Computed values

At the PET-OMAD-S+D3(BJ) (machine-learned potential) level, N$_3$Cl (Cmc2$_1$) (remark: doubtful: it relaxed to a cell whose proportions differ from the given one's by over 8%) shows a cell volume per atom of 17 Å³/atom. At the r2SCAN+D3(BJ)-ATM level, YScAl$_2$N$_4$ (C2/m) shows a cell volume per atom of 11 Å³/atom.